First-principles data

| compound | theory | remark | result |
|---|---|---|---|
| ZnGeAs2(110) deposited on ZnGeP2(110) | r2SCAN+rVV10 | - | W_sep 1.87 J m-2; minimum atom–atom separation across the interface 2.32 angstrom; interfacial dipole -0.14 eV |
| RbMnF3(111) deposited on Cu2CdSiS4(110) | r2SCAN+rVV10 | - | W_sep 0.43 J m-2; closest atomic contact across the interface 2.25 angstrom; interfacial dipole 0.15 eV |
| Y3TaO7(110) deposited on Cu2MgSiS4(010) | r2SCAN+rVV10 | - | W_sep 1.09 J m-2; closest atomic contact across the interface 2.01 angstrom; interfacial dipole -1.44 eV |
| Co(0001) on Ta2C(01−11) (anti-CdI2 structure) | r2SCAN+rVV10 | this method failed its lab check | W_sep 4.12 J m-2; work of adhesion (lesser of the work of separation and twice the metal surface energy) 4.12 J m-2; wetting angle θ 52 ° |